Ge migration in bulk fcc Al
functional: RPBE
remark: the same calculation in r2SCAN missed its lab check
energy of the substitutional Ge above the most stable state of Ge there: 0.00 eV
energy of the pair of substitutional Ge and a vacancy on Al sites above the most stable state of Ge there: 0.53 eV

Ge migration in bulk fcc Au
functional: RPBE
remark: the same calculation in r2SCAN missed its lab check
energy of the substitutional Ge above the most stable state of Ge there: 0.00 eV
energy of the pair of substitutional Ge and a vacancy on Au sites above the most stable state of Ge there: 0.23 eV